DFT results

According to PET-OMat-S (machine-learned potential), ScTa₆Nb₂ (space group P3̄m1) has a volume per atom of 18.8 Å³/atom.
According to HSE06+D3, C16H10HgN4S4 (space group C2) (-0.8% biaxial strain in the (001) plane) has a calculated band gap of 3.56 eV.
At the PBEsol level, TiCo₄Cu (space group F4̄3m) shows an average DOS within approximately ±0.2 eV of the Fermi level of 1.344 states/eV per atom, a spin polarization P close to the Fermi level of -62.29 %, a shear modulus (VRH average) of 84.52 GPa, a VRH-averaged elastic modulus E of 222.4 GPa, an elastic tensor component C11 of 293.0 GPa and an elastic tensor component C12 of 154.6 GPa.
At the BEEF-vdW level, TaTi₂S₂Se₄ (space group Cm) ((001) biaxial strain, ε_∥ = -1.5%, ε_⊥ = 0) shows an average DOS within approximately ±0.2 eV of the Fermi level of 0.434 states/eV per atom.